Simulation summary

crystal	symmetry	system	functional	energy relative to the unstrained structure [meV per atom]	mean biaxial stress (tension positive) [GPa]
Ge2As2STe4	No. 160	+2% biaxial strain in the (0001) plane, other dimensions held	rev-vdW-DF2	6.972	2.052